Crystal	Space group	Case	Functional	Remark	Result
Ni3 Pd2	R-3m, no. 166	-	EAM (force field)	-	second-order elastic constant C44 48.11 GPa; Poisson's ratio (Hill) 0.340; isotropic aggregate VP 4.693 km s⁻¹; polycrystalline transverse sound velocity 2.314 km s⁻¹; θD^el 331.0 K
Fr4IrO4	C2/m	neutral Fr vacancy (6-fold site), 36-atom cell	DFT (r2SCAN)	not the ground state	largest on-site spin moment 1.570 Bohr magnetons
Al2 Ni2 Sc1(100) surface	P4/nmm, no. 129	3.8 Å film	r2SCAN+rVV10	-	γ_surf 1.73 J/m²
SiGe2N4	P21/m	(010) surface, 6.0 Å film	DFT-PBEsol	-	γ_surf 2.28 J/m²
TaMoSe3Te	Cm	-	DFT (LDA)	-	DOS within ~0.4 eV of EF 0.376 states/eV per atom
Cr2 Ti1	Fd-3m, no. 227	Be substituting for Cr (Be_Cr), 1 in 16	DFT (r2SCAN)	-	energy of substitution 0.44 eV
Ni2 Y1 Zn4	-	(100)-oriented slab, about 10 Å thick (on the ordered crystal's own axes), with Ag for the outermost Zn	hybrid DFT (HSE06)	-	calculated bandgap energy 0.00 eV
wolframite-type MgMoO₄	-	Ti substituting for Mo (Ti_Mo), 1 in 4	hybrid DFT (HSE06)	doubtful: it includes the strain energy of another functional's geometry	energy of substitution 1.04 eV
TaNbW6	Cmmm	neutral W vacancy (site 1 of 3), 32-atom cell	DFT-PBEsol	-	DOS within ~0.4 eV of EF 0.532 states/eV per atom
Al1 Co2 Ir1(110) surface	P4/mmm, no. 123	9.2 Å film	r2SCAN+rVV10	-	DOS within ~0.2 eV of EF 0.582 states/eV per atom; spin polarization around the Fermi energy -42.19 %; largest on-site spin moment 1.832 Bohr magnetons
Ga1 O1 Zr3	Cmcm, no. 63	-	HSEsol	-	DOS within ~0.4 eV of EF 0.412 states/eV per atom
Ru1 Ti1 V1	I4mm, no. 107	Nb substituting for Ti (Nb_Ti), 1 in 9	PET-OMAD-S (machine-learned potential)	-	energy of substitution 0.62 eV